Simulation summary

Crystal  System  Theory  Remark  Biaxial strain ε applied to the CuBiP2Se6 layer [%]  Magnitude of the electrostatic potential drop across a lone CuBiP2Se6 layer on this lattice [V]  Biaxial strain ε applied to the PtSe2 layer [%]
PtSe2 monolayer on a polar CuBiP2Se6 monolayer  √3×√3 on 1×1 cells, rotated by 30°, the polar layer strained to fit  r2SCAN+rVV10  not checked against measurements  -2.62  0.306  0.00